LDA gives the (100) surface plane of NbTi [No. 65] (film thickness 6.4 Å) (remark: doubtful: it includes the strain energy of another functional's geometry) a surface formation energy of 2.46 J/m2.
EAM (force field) gives the (110) surface plane of Ti2AgCu [No. 99] (film thickness 8.9 Å) a surface formation energy of 1.31 J/m2.
WC predicts that the (0001) surface plane of Ni2In3 [No. 164] (film thickness 21.1 Å) (remark: doubtful: it includes the strain energy of another functional's geometry) has a surface formation energy of 1.20 J/m2.
MACE-MPA-0 (machine-learned potential) gives the (100) surface of monoclinic CoGe [C2/m] (11.4 Å film) a surface formation energy of 1.71 J/m2.
PBEsol predicts that the (11-20) surface plane of MgIn2N2 [No. 166] (film thickness 10.0 Å) (remark: doubtful: it includes the strain energy of another functional's geometry) has a surface formation energy of 1.37 J/m2.
PBE gives the (110) surface plane of SrMg [No. 221] (film thickness 14.8 Å) a surface formation energy of 0.49 J/m2.
PBE gives the (11-20) surface plane of Ga2AlP3 [No. 156] (film thickness 5.8 Å) a surface formation energy of 0.85 J/m2.
LDA predicts that the (110) surface of ZrTi2N3 [I4/mmm] (4.4 Å film) (remark: doubtful: it includes the strain energy of another functional's geometry) has a surface formation energy of 1.78 J/m2.
PBE predicts that the (110) surface plane of L21 Ni2MnIn (film thickness 4.3 Å) has a surface formation energy of 1.27 J/m2.
MACE-MPA-0 (machine-learned potential) predicts that the (10-10) surface plane of InAlO3 [No. 194] (film thickness 5.6 Å) has a surface formation energy of 0.75 J/m2.
PW91 predicts that the (001) surface of Mo [Im-3m] (6.3 Å film) (remark: doubtful: it includes the strain energy of another functional's geometry) has a surface formation energy of 3.17 J/m2. When Mo (Im-3m) is measured, the mean surface energy is 1.96 J/m² (solid-vapor, at the melting point).
PET-OMAD-S (machine-learned potential) gives the (010) surface plane of Ti2CN [No. 65] (film thickness 17.0 Å) a surface formation energy of 1.70 J/m2.
PET-OMat-S (machine-learned potential) gives the (110) surface of V2FePd [P4/mmm] (3.8 Å film) a surface formation energy of 2.28 J/m2.
LDA gives the (10-10) surface plane of Sc2GaN3 [No. 164] (film thickness 10.9 Å) (remark: doubtful: it includes the strain energy of another functional's geometry) a surface formation energy of 2.92 J/m2.
r2SCAN predicts that the (010) surface plane of PtNiSi2 [No. 26] (film thickness 11.5 Å) has a surface formation energy of 2.19 J/m2.
PET-OMat-S (machine-learned potential) predicts that the (11-20) surface plane of ordered ZnS0.75Te0.25 [No. 156] (film thickness 7.8 Å) has a surface formation energy of 0.21 J/m2.
PBE gives the (110) surface of CsCl-type CoSi [Pm-3m] (5.8 Å film) (remark: doubtful: it includes the strain energy of another functional's geometry) a surface formation energy of 0.92 J/m2.
PBE predicts that the (100) surface plane of B11 TiCu (film thickness 7.8 Å) has a surface formation energy of 2.00 J/m2.
PBE predicts that the (010) surface of In2BrI [Amm2] (11.6 Å film) (remark: doubtful: it includes the strain energy of another functional's geometry) has a surface formation energy of 0.10 J/m2.
RPBE predicts that the (010) surface plane of CuGaSeTe [No. 9] (film thickness 8.3 Å) (remark: doubtful: it includes the strain energy of another functional's geometry) has a surface formation energy of 0.22 J/m2.
SevenNet-0 (machine-learned potential) gives the (110) surface plane of FeCoNi2B2 [No. 42] (film thickness 3.6 Å) a surface formation energy of 2.33 J/m2.
SevenNet-0 (machine-learned potential) predicts that the (11-20) surface plane of Zr3NbC4 [No. 166] (film thickness 6.6 Å) has a surface formation energy of 2.92 J/m2.
PBEsol gives the (11-20) surface plane of AlB2-type magnesium diboride (film thickness 6.2 Å) (remark: doubtful: it includes the strain energy of another functional's geometry) a surface formation energy of 2.53 J/m2.
MACE-MPA-0 (machine-learned potential) predicts that the (100) surface plane of IrCoGeSi [No. 4] (film thickness 18.8 Å) has a surface formation energy of 1.24 J/m2.
MACE-MPA-0 (machine-learned potential) predicts that the (100) surface plane of tetragonal lanthanum oxychloride (film thickness 10.2 Å) has a surface formation energy of 0.71 J/m2.
PBEsol gives the (110) surface of NbN [I41md] (6.1 Å film) a surface formation energy of 3.10 J/m2.
PBE gives the (0001) surface plane of hexagonal gadolinium chloride (film thickness 8.1 Å) a surface formation energy of 0.26 J/m2.
PBEsol gives the (10-10) surface plane of AuCuSn2 [No. 164] (film thickness 7.3 Å) a surface formation energy of 0.86 J/m2.
LDA predicts that the (010) surface plane of ordered Ga0.75Al0.25N [No. 8] (film thickness 4.7 Å) has a surface formation energy of 2.32 J/m2.
PET-OMat-S (machine-learned potential) gives the (0001) surface plane of VGaSb [No. 151] (film thickness 11.6 Å) a surface formation energy of 0.83 J/m2.
LDA gives the (11-20) surface plane of CdHg2S3 [No. 156] (film thickness 8.5 Å) (remark: doubtful: it includes the strain energy of another functional's geometry) a surface formation energy of 0.45 J/m2.
PBEsol predicts that the (110) surface plane of FeCoNi2 [No. 47] (film thickness 4.0 Å) has a surface formation energy of 2.39 J/m2.